Compound & Symmetry & Functional & Refractive index along the b axis at 589 nm & Refractive index approximately perpendicular to (001) at a wavelength of 589 nm & Refractive index at 589 nm in a direction 8° from the a axis \\
\hline
C2H4AgN5O5 & Cc, #9 & r²SCAN+rVV10 shifted to the HSE06 gap & 1.70 & 1.71 & 1.85 \\